Computed values

Q: What does r2SCAN+rVV10 give for the reaction GaCl3(g) + H* → GaCl2* + HCl(g) (exchange with a surface group; the two bonds swap partners) at a surface Si atom on hydrogen-terminated Si(001)-2×1 surface (2.36 nm² cell)?
A: The TS distance between the Ga and Si atoms that become bonded is 2.49 Å, the TS distance between the Cl and H atoms that become bonded is 1.61 Å, the TS bond length of the Si–H bond that is cleaved is 1.90 Å, the TS bond length of the Ga–Cl bond that is cleaved is 2.40 Å and the lower bound on the imaginary frequency of the transition state is 845 cm^-1.